Computed values

At the B2GP-PLYP-D3(BJ)//ωB97X-D3(BJ) level, gaseous TiEtCl (name: chloro(ethyl)titanium) (remark: not checked against measurements; spin-contaminated) shows an E(neutral) − E(anion) with both at the neutral equilibrium geometry of 0.40 eV.
At the HSE06 at r2SCAN's lattice level, the hydrogen–scandium complex (H_i–Sc_Zr) in monoclinic ZrO2 (P21/c) (defect charge 0, C1 point symmetry) shows a H-O bond distance at the defect site of 0.979 Å and a d(H···O) from the defect H to the closest acceptor it faces of 1.842 Å.
At the r2SCAN meta-GGA level, a boron substitutional on tantalum in B-Ta2O5 (remark: this charge state isn't settled) shows a minimum B–O interatomic distance in charge state +4 of 1.46 Å, a B displacement from the ideal lattice site, charge state +4 of 1.68 Å, a minimum B–O interatomic distance in charge state +3 of 1.37 Å, a B displacement from the ideal lattice site, charge state +3 of 1.40 Å, a minimum B–O interatomic distance in charge state +2 of 1.39 Å and a B displacement from the ideal lattice site, charge state +2 of 1.18 Å.
According to r2SCAN meta-GGA, the 12 O atoms (those within 4 Å of the defect) at an O vacancy (charge +2; the missing O was bonded to 2 In, 1 Ga and 1 Zn; nearest metals Ga at 1.7 Å, Zn at 2.1 Å, In at 2.4 Å, In at 2.5 Å and In at 3.5 Å) in amorphous In-Ga-Zn oxide (In:Ga:Zn = 2:3:1) (remark: not checked against measurements; a learned potential made the glass; includes a lasting rearrangement of the glass; without the cell's charged background, about 0.2 eV higher per unit of positive charge) has an average initial-state O 1s BE shift vs. the same atoms in the defect-free cell of 0.10 eV.
At the DFT (PBEsol) level, the band of the bend of OH bonded to Si (one mode per cell) at the reacting site after the step O-H* + SiMe3Cl → O-SiMe2Cl* + CH4 on amorphous SiO2 surface with 4.1 OH groups per nm² (supercell cross-section 1.5 nm²) (remark: not checked against measurements; one small patch, and a learned potential made the glass; the product may have lower forms; rough, from few k-points) shows an IIR per cell (in-plane, x + y) of 46 km/mol.
At the PBEsol + Boltzmann transport level, D019 Ni3Sn (remark: the same calculation in r2SCAN missed its lab check) shows an electrical resistivity due to phonon scattering at 673 K, current along a of 38.1 μΩ-cm, a phonon-limited electrical resistivity along c at 673 K of 14.8 μΩ-cm and a direction-averaged phonon-limited resistivity at 673 K of 25.0 μΩ-cm.
According to PBE0-D3(BJ)//ωB97X-D3(BJ), MoH2F2 → MoHF2 + H (gas phase) (remark: not checked against measurements; a ground state's spin is unsure) has a bond dissociation energy D_0 of 2.49 eV.
At the PBEsol ΔSCF on HSE06 geometries level, an Al atom (bonded to 4 O at 1.75 to 1.83 Å; 4.8 Å into the amorphous Al2O3 from the interface at the Ga face (0001) of Al0.25Ga0.75N) in a stack of Al2O3-on-Al0.25Ga0.75N heterostructure with (0001) substrate orientation (remark: atoms' shifts narrowly missed their lab check; one small model of the interface; the glass has partly ordered; the frozen core made Al's shifts 12% off in test molecules; includes this model's interface dipole) shows an Al 2p core-electron binding energy shift (ΔCEBE), with the Al0.25Ga0.75N interior average set to zero of 1.50 eV, an initial-state contribution to the Al 2p core-level shift relative to the mean line inside the Al0.25Ga0.75N of 0.75 eV and a final-state (relaxation) component of the Al 2p chemical shift referenced to the mean peak position inside the Al0.25Ga0.75N of 0.75 eV.
At the r2SCAN meta-GGA level, an O atom (bonded to 1 In, 1 Ga and 1 Zn; 2.27 Å from the defect) at an O vacancy holding one H (charge -1; as H on metal; the missing O was bonded to 1 In, 1 Ga and 2 Zn; nearest metals Zn at 1.7 Å, Ga at 2.0 Å, Zn at 2.3 Å, In at 2.5 Å and Zn at 3.2 Å) in low-density amorphous InGaZnO4 (4.75 g/cm³) (remark: not checked against measurements; a learned potential made the glass; it may ionize in a larger cell; metals trap two of the electrons, and in HSE06 such forms are almost never as stable as charge +1; without the cell's charged background, about 0.2 eV higher per unit of positive charge; with the core hole its sign may differ) shows a ΔEB(O 1s, initial state) with respect to the pristine-film O average of -0.30 eV and an initial-state contribution to the O 1s binding energy shift, referenced to the same atom with no defect present of -0.15 eV.
According to DFT (PBEsol), a single Ru adatom on Ru(0001) with Mg in a quarter of its top layer (remark: the same calculation in r2SCAN+rVV10 missed its lab check on metal adatoms; the added element's arrangement is assumed) has an E_ads (vs. isolated atom, negative = bound) of -6.816 eV.
At the r2SCAN+rVV10 level, H2S/β-Si3N4(0001) with 6.0 Cl nm⁻² and 6.0 NH nm⁻² (molecularly adsorbed at 0.67 per nm²) shows a Bader net charge on the adsorbed molecule or its fragments of 0.01 e and a vacuum level shift upon adsorption of 0.06 eV.
According to r2SCAN+rVV10, the reaction H* + H* → H2(g) (recombinative desorption) at two top atoms that surface each other across a trough (Ga-H and As-H) on otherwise unpassivated GaAs(110) surface (periodic surface cell, 1.35 nm²) (remark: this method missed its lab check on barriers) has an activation energy barrier (Ea) of 0.66 eV and an Ea,rev (from adsorbed products) of 0.95 eV.
At the transition-state theory on r2SCAN+rVV10 level, the etch step (*Si)2(*SiF)Si• + SF6(g) → (*Si)2(*SiF)SiF + SF5(g) (the dangling bond taking F from SF6) on Si(100)-(2×1):F with one F on each dimer atom (1.18 nm^2 surface supercell) (remark: this method missed its lab check on barriers; semilocal DFT tends to lower or remove radicals' barriers) shows a lg(r/s⁻¹) per free surface site at 25 °C, starting from the gas at a pressure of 1 Torr of -0.8, a lg(r/s⁻¹) per free surface site at 250 °C, starting from the gas at a pressure of 1 Torr of 1.1, a lg(r/s⁻¹) per free surface site at 600 °C, starting from the gas at a pressure of 1 Torr of 2.3, a common logarithm of the elementary-step rate constant in s⁻¹ at 25 °C, referenced to the adsorbed state of 5.1, a common logarithm of the elementary-step rate constant in s⁻¹ at 250 °C, referenced to the adsorbed state of 8.8 and a common logarithm of the elementary-step rate constant in s⁻¹ at 600 °C, referenced to the adsorbed state of 10.7.
At the optB88-vdW on rev-vdW-DF2 geometries level, an ordered monolayer of the carboxylic acid C12H24O2 (R-COOH → RCOO* + H*, R = undecyl, H* on a surface anion) on Al2O3(0001) (α phase, clean surface) (coverage 5.11 molecules nm⁻², 1 per surface cell) (remark: this kind of calculation missed its lab check; such changes were mostly too negative) shows a work function shift ΔΦ on coating (vacuum-level step, excluding band bending) of -0.38 eV.
At the DFT (PBEsol) level, GaN (wurtzite), La content 16.7% of cation sites ((0001) layer biaxially strained by -3%, one Ga40La8N48 quasirandom cell, no configurational averaging) (remark: not checked against measurements) shows an electromechanical coupling coefficient k_t² of 0.6 %.
At the r2SCAN+rVV10//rev-vdW-DF2 level, CHC overlayer on Mo(111) (cell cross-section 1.2 nm^2) (remark: lies above a mixture of thinner and denser layers in rev-vdW-DF2) shows an average formation energy per adsorbate at a coverage of 11.6 nm⁻², relative to gas-phase CH4 and H2 of 2.96 eV.
At the r2SCAN+rVV10 level, monoclinic (P21/c) Hf0.5Zr0.5O2 with Sc on 12.5% of the cation sites and compensating vacancies on 3.12% of the O sites (stress-free, one quasi-random Hf14Zr14Sc4O62 cell) (remark: not checked against measurements) shows an energy above the polar orthorhombic phase (Pca2_1) of -32.9 meV per formula unit.
According to r2SCAN with HSE06 band edges, a zirconium substitutional on carbon in 4H-SiC (site 2a, first shell 4 × Si at 1.89 Å on average, in the dopant's best-case growth limit, with Zr at -1.96 eV and C at -0.58 eV versus their elemental reference phases) (remark: not converged with the cell's size; the defect may not keep this charge in a larger cell; an unsure finite-size correction; not checked against measurements) has an E_form at the VBM (q = +5) of 6.13 eV.
At the HISS level, an O vacancy near the interface of amorphous Al2O3 on amorphous In3GaZn2O8 (2.1 Å into the amorphous Al2O3 from interface 2, at a site bonded to 2 Al) (remark: one site in one model; a metastable level in HSE06; the same calculation in HSE06 missed its lab check) shows a thermodynamic transition level ε(+1/0) relative to the valence band maximum of amorphous In3GaZn2O8 of 3.06 eV.
According to ωB97X-D3(BJ), the transition state of the gas-phase reaction MoOF4 + Si(OOH)(OSiH3)3 → MoO(OOSi(OSiH3)3)F3 + HF (singlet path; second reactant: a molecular model of a hydroperoxide; surface modeled: silica) (remark: another of the model's groups binds in the highest saddle, which may lie too low) has an incipient H–F bond distance of 1.19 Å and a Mayer bond index for the forming H-F bond of 0.43.
At the r2SCAN meta-GGA level, Y,Nb-codoped polar orthorhombic HfO2 (Pca2₁) with 6.25% Y and 6.25% Nb on the cation sites ((001) film with εxx = εyy = -2% in the film plane, one quasirandom Hf28Y2Nb2O64 supercell, monodomain, index 1 for the long axis, index 3 for the polarization direction relative to fluorite) (remark: not checked against measurements) shows a piezoelectric modulus e33 of -0.65 C/m², a piezoelectric modulus e31 of -1.10 C/m², a piezoelectric modulus e32 of -1.48 C/m², a piezoelectric modulus e15 of -0.06 C/m² and a piezoelectric modulus e24 of 0.84 C/m².
According to r2SCAN+rVV10, one Xe atom in amorphous SiO2 with one OH group to six Si (modelled as Si36O75H6) (at one cell's bottleneck, in a ring of 10 Si and 10 O atoms, centred 2.01 Å from the nearest atom of the undisturbed glass, closest contact Xe to O 2.88 Å) (remark: not checked against measurements; the glass is a bond-switching model) has a bottleneck energy of the easiest permeation path through the glass, relative to the permeant in vacuum of 1.79 eV, a bottleneck energy of the easiest diffusion path through the glass, relative to the most stable site of 2.21 eV and a ZPE correction to the permeation barrier of 0.01 eV.
According to HSE06+rVV10 on r2SCAN+rVV10 geometries, one Cr adatom on free-standing monolayer h-BN with a tetravacancy (one N and its three neighbours removed) with O substituted at all 6 rim sites (remark: the same calculation in r2SCAN+rVV10 missed its lab check) has a binding energy at the most stable site, relative to the free atom (positive = bound) of 0.31 eV, a saddle-point energy for permeation relative to the free atom of 0.24 eV, an energy relative to an adatom on the pristine sheet at its deepest site of -0.12 eV and a transition-state energy of through-layer migration, adatom on the pristine layer as reference of 0.43 eV.
At the harmonic transition-state theory on rev-vdW-DF2 level, the dissociation of adsorbed Cp into adsorbed cyclo[CCHCHCHCH] and an adsorbed H atom on Ir(111) (remark: this method missed its lab check on barriers) shows a lg(k_fwd/s⁻¹) at 200 °C of 2.8, a lg(k_fwd/s⁻¹) at 300 °C of 4.7, a lg(k_fwd/s⁻¹) at 400 °C of 6.0 and a log10 of the site-normalized backward rate constant in s⁻¹ at unit coverages, 300 °C of 8.6.